We ran r2SCAN meta-GGA on Y4RhGa (space group C2/c) and found that its n(Ga 4p) per atom summed over filled states is 2.6 and its normalized first moment of the occupied Ga 4p projected density of states about EF is -1.57 eV.
When monoclinic CaMg3Ga (space group P21/m) is calculated with r2SCAN meta-GGA, the n(Ga 4s) per atom summed over filled states is 1.7, the normalized first moment of the occupied Ga 4s projected density of states about EF is -6.29 eV, the n(Ga 4p) per atom summed over filled states is 3.9 and the normalized first moment of the occupied Ga 4p projected density of states about EF is -2.04 eV.
We ran r2SCAN meta-GGA on orthorhombic Ti2Ga2Al (space group Cmc21) and found that its n(Al 3p) per atom summed over filled states is 2.2 and its normalized first moment of the occupied Al 3p projected density of states about EF is -3.69 eV.
We ran r2SCAN meta-GGA on monoclinic Ag3(O2)F2 (space group C2/m) and found that its n(Ag 4d) per atom summed over filled states is 9.8, its normalized first moment of the occupied Ag 4d projected density of states about EF is -2.81 eV, its n(O 2p) per atom summed over filled states is 4.3, its normalized first moment of the occupied O 2p projected density of states about EF is -5.12 eV, its n(F 2p) per atom summed over filled states is 5.7 and its normalized first moment of the occupied F 2p projected density of states about EF is -4.87 eV.
When monoclinic PtAg6Au5 (space group C2/m) is calculated with r2SCAN meta-GGA, the n(Pt 5d) per atom summed over filled states is 9.3, the normalized first moment of the occupied Pt 5d projected density of states about EF is -2.49 eV, the n(Ag 4d) per atom summed over filled states is 9.9, the normalized first moment of the occupied Ag 4d projected density of states about EF is -4.70 eV, the n(Au 5d) per atom summed over filled states is 9.8 and the normalized first moment of the occupied Au 5d projected density of states about EF is -4.35 eV.
We ran r2SCAN+rVV10 on trigonal RbNaCdSe2 (space group P3m1) and found that its n(Rb 4p) per atom summed over filled states is 6.0, its DOS-weighted average of E − E_VBM over occupied Rb 4p states is -10.37 eV, its n(Cd 4d) per atom summed over filled states is 10, its DOS-weighted average of E − E_VBM over occupied Cd 4d states is -7.94 eV, its n(Se 4p) per atom summed over filled states is 5.3 and its DOS-weighted average of E − E_VBM over occupied Se 4p states is -1.24 eV.
We ran r2SCAN+rVV10 on Hg3ZrTe2Br6 (space group C2/m) and found that its n(Hg 5d) per atom summed over filled states is 9.9, its DOS-weighted average of E − E_VBM over occupied Hg 5d states is -5.88 eV, its n(Zr 4d) per atom summed over filled states is 2.5, its n(Te 5s) per atom summed over filled states is 1.9, its DOS-weighted average of E − E_VBM over occupied Te 5s states is -10.46 eV and its n(Te 5p) per atom summed over filled states is 4.4.
We ran r2SCAN meta-GGA on cubic Nb6AlSb (space group Pm-3) and found that its n(Sb 5p) per atom summed over filled states is 3.4 and its normalized first moment of the occupied Sb 5p projected density of states about EF is -4.17 eV.
When orthorhombic Y2ZnSi3 (space group Imm2) is calculated with r2SCAN meta-GGA, the n(Y 4d) per atom summed over filled states is 2.4, the normalized first moment of the occupied Y 4d projected density of states about EF is -2.69 eV, the n(Zn 3d) per atom summed over filled states is 9.9, the normalized first moment of the occupied Zn 3d projected density of states about EF is -8.25 eV, the n(Si 3p) per atom summed over filled states is 3.1 and the normalized first moment of the occupied Si 3p projected density of states about EF is -3.99 eV.
When Ce2Ac2O7 (space group Fd-3m) is calculated with r2SCAN meta-GGA, the n(Ce 5d) per atom summed over filled states is 1.4, the DOS-weighted average of E − E_VBM over occupied Ce 5d states is -2.12 eV, the n(Ce 4f) per atom summed over filled states is 0.9, the DOS-weighted average of E − E_VBM over occupied Ce 4f states is -0.74 eV, the n(Ac 6d) per atom summed over filled states is 1.0 and the DOS-weighted average of E − E_VBM over occupied Ac 6d states is -1.75 eV.
We ran r2SCAN meta-GGA on rhombohedral Y2AuZn16 (space group R3m) and found that its n(Y 4d) per atom summed over filled states is 3.0, its normalized first moment of the occupied Y 4d projected density of states about EF is -2.13 eV, its n(Au 5d) per atom summed over filled states is 9.7, its normalized first moment of the occupied Au 5d projected density of states about EF is -5.13 eV, its n(Zn 3d) per atom summed over filled states is 10 and its normalized first moment of the occupied Zn 3d projected density of states about EF is -7.76 eV.
We ran r2SCAN meta-GGA on tetragonal BaMg2GaGe (space group I4mm) and found that its n(Ge 4s) per atom summed over filled states is 1.6, its normalized first moment of the occupied Ge 4s projected density of states about EF is -8.32 eV, its n(Ge 4p) per atom summed over filled states is 4.0 and its normalized first moment of the occupied Ge 4p projected density of states about EF is -2.08 eV.
We ran r2SCAN meta-GGA on tetragonal Sr2ScRh4Sb3 (space group P-4m2) and found that its n(Sb 5p) per atom summed over filled states is 3.7 and its normalized first moment of the occupied Sb 5p projected density of states about EF is -3.68 eV.
When monoclinic Sr2PtSnO6 (space group P21/c) is calculated with r2SCAN meta-GGA, the n(O 2p) per atom summed over filled states is 5.1 and the DOS-weighted average of E − E_VBM over occupied O 2p states is -2.98 eV.
We ran r2SCAN meta-GGA on hexagonal Sc6AlSb2 (space group P-62m) and found that its n(Sb 5p) per atom summed over filled states is 4.1 and its normalized first moment of the occupied Sb 5p projected density of states about EF is -3.40 eV.
We ran r2SCAN+rVV10 on rhombohedral K4PaPu3Te8 (space group R-3m) and found that its n(K 3p) per atom summed over filled states is 6.0, its normalized first moment of the occupied K 3p projected density of states about EF is -14.97 eV, its n(Pa 6d) per atom summed over filled states is 2.4, its n(Pa 5f) per atom summed over filled states is 1.8, its normalized first moment of the occupied Pa 5f projected density of states about EF is -1.22 eV and its n(Pu 6d) per atom summed over filled states is 1.9.
When hexagonal TiNbAlC (space group P-6m2) is calculated with r2SCAN meta-GGA, the n(C 2p) per atom summed over filled states is 3.2 and the normalized first moment of the occupied C 2p projected density of states about EF is -4.03 eV.
We ran r2SCAN meta-GGA on monoclinic Sm3NpN4 (space group P2/c) and found that its n(N 2p) per atom summed over filled states is 4.0 and its normalized first moment of the occupied N 2p projected density of states about EF is -3.15 eV.
When rhombohedral La2Pd6P (space group R-3m) is calculated with r2SCAN meta-GGA, the n(La 5d) per atom summed over filled states is 2.0, the normalized first moment of the occupied La 5d projected density of states about EF is -3.27 eV, the n(La 4f) per atom summed over filled states is 0.2, the normalized first moment of the occupied La 4f projected density of states about EF is -2.81 eV, the n(Pd 4d) per atom summed over filled states is 9.2 and the normalized first moment of the occupied Pd 4d projected density of states about EF is -3.39 eV.
We ran r2SCAN+rVV10 on C16H11OCl (space group P1) and found that its n(C 2p) per atom summed over filled states is 2.8, its DOS-weighted average of E − E_VBM over occupied C 2p states is -4.76 eV, its n(H 1s) per atom summed over filled states is 0.7, its DOS-weighted average of E − E_VBM over occupied H 1s states is -5.70 eV, its n(O 2p) per atom summed over filled states is 4.6 and its DOS-weighted average of E − E_VBM over occupied O 2p states is -3.10 eV.
We ran r2SCAN meta-GGA on orthorhombic MgTi (space group Cmme) and found that its n(Ti 3d) per atom summed over filled states is 3.0 and its normalized first moment of the occupied Ti 3d projected density of states about EF is -1.41 eV.
When Cr2FeN (space group Cmcm) is calculated with r2SCAN meta-GGA, the n(Cr 3d) per atom summed over filled states is 4.8, the normalized first moment of the occupied Cr 3d projected density of states about EF is -2.72 eV, the n(Fe 3d) per atom summed over filled states is 6.6, the normalized first moment of the occupied Fe 3d projected density of states about EF is -3.31 eV, the n(N 2p) per atom summed over filled states is 4.2 and the normalized first moment of the occupied N 2p projected density of states about EF is -6.04 eV.
We ran r2SCAN meta-GGA on Gd5O4(SeO3)2Br3 (space group C2/m) and found that its n(Gd 5d) per atom summed over filled states is 1.2, its DOS-weighted average of E − E_VBM over occupied Gd 5d states is -2.49 eV, its n(Gd 4f) per atom summed over filled states is 7.1, its DOS-weighted average of E − E_VBM over occupied Gd 4f states is -2.67 eV, its n(Se 4p) per atom summed over filled states is 2.1 and its DOS-weighted average of E − E_VBM over occupied Se 4p states is -5.41 eV.
When AgMoO3F (space group P21/m) is calculated with r2SCAN meta-GGA, the n(F 2p) per atom summed over filled states is 5.6 and the DOS-weighted average of E − E_VBM over occupied F 2p states is -3.89 eV.
When monoclinic K2GeO2S (space group C2/m) is calculated with r2SCAN meta-GGA, the n(O 2p) per atom summed over filled states is 5.1, the DOS-weighted average of E − E_VBM over occupied O 2p states is -2.14 eV, the n(S 3p) per atom summed over filled states is 4.9 and the DOS-weighted average of E − E_VBM over occupied S 3p states is -0.88 eV.
When trigonal Co2Rh7 (space group P-31m) is calculated with r2SCAN meta-GGA, the n(Co 3d) per atom summed over filled states is 7.6, the normalized first moment of the occupied Co 3d projected density of states about EF is -2.90 eV, the n(Rh 4d) per atom summed over filled states is 8.2 and the normalized first moment of the occupied Rh 4d projected density of states about EF is -3.03 eV.
We ran r2SCAN meta-GGA on orthorhombic Y3IrPdAl2Sn2 (space group Amm2) and found that its n(Y 4d) per atom summed over filled states is 2.1, its normalized first moment of the occupied Y 4d projected density of states about EF is -2.25 eV, its n(Ir 5d) per atom summed over filled states is 8.1, its normalized first moment of the occupied Ir 5d projected density of states about EF is -2.63 eV, its n(Pd 4d) per atom summed over filled states is 9.3 and its normalized first moment of the occupied Pd 4d projected density of states about EF is -2.97 eV.
We ran r2SCAN meta-GGA on hexagonal ordered Mg2PtGe0.5Si0.5 (space group P-6m2) and found that its n(Si 3p) per atom summed over filled states is 3.6 and its normalized first moment of the occupied Si 3p projected density of states about EF is -4.08 eV.
We ran r2SCAN+rVV10 on Sr2N (space group R-3m) and found that its n(N 2p) per atom summed over filled states is 4.8 and its normalized first moment of the occupied N 2p projected density of states about EF is -1.78 eV.
When tetragonal SmB2C2 (space group P4/mbm) is calculated with r2SCAN meta-GGA, the n(Sm 5d) per atom summed over filled states is 1.8, the normalized first moment of the occupied Sm 5d projected density of states about EF is -4.35 eV, the n(B 2p) per atom summed over filled states is 2.2, the n(C 2p) per atom summed over filled states is 3.4 and the normalized first moment of the occupied C 2p projected density of states about EF is -5.33 eV.
When tetragonal ordered LaMg0.5Zn1.5Ga2 (space group P-4m2) is calculated with r2SCAN meta-GGA, the n(La 5d) per atom summed over filled states is 2.4, the normalized first moment of the occupied La 5d projected density of states about EF is -2.12 eV, the n(La 4f) per atom summed over filled states is 0.2, the normalized first moment of the occupied La 4f projected density of states about EF is -1.46 eV, the n(Zn 3d) per atom summed over filled states is 9.9 and the normalized first moment of the occupied Zn 3d projected density of states about EF is -7.46 eV.
We ran r2SCAN+rVV10 on trigonal ordered Cs0.5Rb1.5KBi (space group P3m1) and found that its n(Cs 5p) per atom summed over filled states is 6.0, its DOS-weighted average of E − E_VBM over occupied Cs 5p states is -9.77 eV, its n(Rb 4p) per atom summed over filled states is 6.0, its DOS-weighted average of E − E_VBM over occupied Rb 4p states is -12.38 eV, its n(K 3p) per atom summed over filled states is 6.0 and its DOS-weighted average of E − E_VBM over occupied K 3p states is -14.88 eV.